DFT results

According to r²SCAN+rVV10//rev-vdW-DF2, the elementary step Al(CH3)2Cl* + * → Al(CH3)Cl* + CH3* on Cu(111) (remark: the same calculation in rev-vdW-DF2 missed its lab check) has a barrier height from the adsorbed reactant to the transition state of 0.45 eV and an ETS − E(gas-phase reactant) of -0.91 eV. At the rev-vdW-DF2 level, the reaction TiCpCl3* → TiCl3* + (Cp)* on Si-terminated C54-TiSi2(111) (remark: this method missed its lab check; DFT didn't follow the whole path) shows a barrier height from the adsorbed reactant to the transition state of 0.93 eV and an ETS − E(gas-phase reactant) of 0.34 eV. According to r²SCAN+rVV10//rev-vdW-DF2, the elementary step SiCl2F* → SiClF* + Cl* at the Co/Si-terminated (100) surface of CoSi (remark: the same calculation in rev-vdW-DF2 missed its lab check; the slab's lower magnetic state isn't used) has a barrier height from the adsorbed reactant to the transition state of 0.13 eV. At the rev-vdW-DF2 level, the surface step BHOC(CH3)(CHC(CH3)(O))* → BOC(CH3)(CHC(CH3)(O))* + H* on the Ni(111) surface (remark: this method missed its lab check) shows a barrier height from the adsorbed reactant to the transition state of 0.25 eV. At the optB88-vdW//rev-vdW-DF2 level, CH3CH2CH3(a) → CH3CH2CH2(a) + H(a) on the Si-terminated (10-12) face of NbSi2 (remark: the same calculation in rev-vdW-DF2 missed its lab check) shows a barrier height from the adsorbed reactant to the transition state of 1.35 eV and an ETS − E(gas-phase reactant) of 0.96 eV. At the RPBE//rev-vdW-DF2 level, the surface reaction Al(CH3CH(CH2)CH3)F(ads) → Al(CH3CH(CH2)CH3)(ads) + F(ads) on Al3Ti(110) with Al termination shows a barrier height from the adsorbed reactant to the transition state of 0.52 eV. According to r²SCAN+rVV10//rev-vdW-DF2, the dissociation of adsorbed SiHI2 into adsorbed SiI2 and H on Mo(111) (remark: the same calculation in rev-vdW-DF2 missed its lab check; the path may rise further; only an estimate, as no saddle converged; further bonds break past the saddle) has a barrier height from the adsorbed reactant to the transition state of 0.00 eV. At the optB88-vdW//rev-vdW-DF2 level, the dissociation of adsorbed HCOO into adsorbed HCO and O on W(110) (remark: the same calculation in rev-vdW-DF2 missed its lab check; the saddle has no imaginary mode on a rigid slab; the saddle is mainly another motion than the bond's breaking) shows a barrier height from the adsorbed reactant to the transition state of 0.17 eV. According to r²SCAN+rVV10//rev-vdW-DF2, the reaction CH3NH* → CH3* + NH* on Ru(0001) (remark: the same calculation in rev-vdW-DF2 missed its lab check) has a barrier height from the adsorbed reactant to the transition state of 1.32 eV. According to optB88-vdW//rev-vdW-DF2, SiH2Br(ads) → SiH2(ads) + Br(ads) on hexagonal MoSi2(10-11) (Si termination) (remark: the same calculation in rev-vdW-DF2 missed its lab check) has a barrier height from the adsorbed reactant to the transition state of 0.03 eV. According to rev-vdW-DF2, the reaction CH3NH* → CH3N* + H* on Si-terminated ZrSi2(021) (axes c < a < b) (remark: this method missed its lab check) has a barrier height from the adsorbed reactant to the transition state of 1.23 eV. According to RPBE//rev-vdW-DF2, the elementary step CH3C* → CH3* + C* on Al3Sc(111) with mixed Al/Sc termination has a barrier height from the adsorbed reactant to the transition state of 1.82 eV. At the r²SCAN+rVV10//rev-vdW-DF2 level, SiCl2OC(CH3)(CHC(CH3)(O))_ad → acac_ad + SiCl2_ad on NiSi2(111) (Si termination) (acac: acetylacetonate) (remark: the same calculation in rev-vdW-DF2 missed its lab check) shows a barrier height from the adsorbed reactant to the transition state of 1.76 eV. At the RPBE//rev-vdW-DF2 level, the reaction Ni(iPr-dad)* → Ni(CH3CH(CH3)NCHCHNC(CH3)CH3)* + H* on Ni/Si-terminated NiSi(111) (iPr-dad: 1,4-diisopropyl-1,4-diazabutadiene) (remark: the barrier may be far too high, as the path may not begin at the reactant's lowest pose) shows a barrier height from the adsorbed reactant to the transition state of 0.98 eV. At the rev-vdW-DF2 level, OH* → H* + O* on N/Ti-terminated TiN(100) (remark: this method missed its lab check) shows a barrier height from the adsorbed reactant to the transition state of 1.09 eV. According to optB88-vdW//rev-vdW-DF2, the reaction MoO(NH2)Cl3* → MoO(NH)Cl3* + H* on Mo/N-terminated β-Mo2N(001) (remark: the same calculation in rev-vdW-DF2 missed its lab check) has a barrier height from the adsorbed reactant to the transition state of 1.59 eV. At the rev-vdW-DF2 level, the reaction MoI* → Mo* + I* on Si-terminated Mo3Si(110) (remark: this method missed its lab check) shows a barrier height from the adsorbed reactant to the transition state of 0.90 eV. At the r²SCAN+rVV10//rev-vdW-DF2 level, the reaction SiN(CH3)2* → N(CH3)2* + Si* on Si-terminated PtSi(011) (axes b < a < c) (remark: the same calculation in rev-vdW-DF2 missed its lab check) shows a barrier height from the adsorbed reactant to the transition state of 0.27 eV. At the optB88-vdW//rev-vdW-DF2 level, the reaction Me-amd* → CH3NC(CH3)NCH2* + H* on Ru/Si-terminated CsCl-type RuSi(110) (Me-amd: N,N'-dimethylacetamidinate) (remark: the same calculation in rev-vdW-DF2 missed its lab check) shows a barrier height from the adsorbed reactant to the transition state of 1.13 eV. According to RPBE//rev-vdW-DF2, CH2NH* → CH2* + NH* on Al-terminated RuAl(100) has a barrier height from the adsorbed reactant to the transition state of 1.43 eV and an ETS − E(gas-phase reactant) of 0.25 eV. At the RPBE//rev-vdW-DF2 level, PH3(a) → PH2(a) + H(a) on the Si-terminated (111) face of CoSi2 shows a barrier height from the adsorbed reactant to the transition state of 0.93 eV and an ETS − E(gas-phase reactant) of 0.19 eV. At the optB88-vdW//rev-vdW-DF2 level, decomposition of adsorbed Al(CH2CHCH2)(C2H5) to adsorbed Al(CH2CHCH2) and adsorbed C2H5 on Al/Co-terminated CoAl(110) (remark: the same calculation in rev-vdW-DF2 missed its lab check) shows a barrier height from the adsorbed reactant to the transition state of 0.99 eV. According to optB88-vdW//rev-vdW-DF2, the dissociation step *CNH2 → *NH2 + *C on the (111) facet of Ir (remark: the same calculation in rev-vdW-DF2 missed its lab check) has a barrier height from the adsorbed reactant to the transition state of 1.81 eV. According to RPBE//rev-vdW-DF2, the reaction MeCpH* → (MeCp)* + H* on Pt(111) (MeCpH: 1-methylcyclopentadiene) has a barrier height from the adsorbed reactant to the transition state of 0.70 eV and an ETS − E(gas-phase reactant) of -0.01 eV. According to r²SCAN+rVV10//rev-vdW-DF2, OH* → H* + O* on Al/Ir-terminated IrAl(110) (remark: the same calculation in rev-vdW-DF2 missed its lab check) has a barrier height from the adsorbed reactant to the transition state of 0.96 eV. According to rev-vdW-DF2, the surface reaction SiClCH3* → SiCH3* + Cl* on the Si-terminated IrSi(011) surface (axes b < a < c) (remark: this method missed its lab check) has a barrier height from the adsorbed reactant to the transition state of 0.30 eV. According to rev-vdW-DF2, SiHCl(ads) → SiH(ads) + Cl(ads) on Ni-terminated δ-Ni2Si(100) (axes b < a < c) (remark: this method missed its lab check) has a barrier height from the adsorbed reactant to the transition state of 0.24 eV. According to RPBE//rev-vdW-DF2, the reaction CNH2* → NH2* + C* on Si-terminated MnP-type RhSi(011) (axes b < a < c) has a barrier height from the adsorbed reactant to the transition state of 1.39 eV. According to rev-vdW-DF2, AlH3I_ads → AlH3_ads + I_ads on aluminum-terminated theta-phase CuAl2(001) (remark: this method missed its lab check) has a barrier height from the adsorbed reactant to the transition state of 0.24 eV. At the optB88-vdW//rev-vdW-DF2 level, dissociation of adsorbed CH2N into HCN* and H* on Si-terminated t-WSi2(112) (tetragonal) (remark: the same calculation in rev-vdW-DF2 missed its lab check; the barrier may be too low, as DFT didn't follow the whole path) shows a barrier height from the adsorbed reactant to the transition state of 1.37 eV. At the optB88-vdW//rev-vdW-DF2 level, the reaction CH3N(C)CH* → CH3NCH* + C* on Rh(111) (remark: the same calculation in rev-vdW-DF2 missed its lab check) shows a barrier height from the adsorbed reactant to the transition state of 0.81 eV.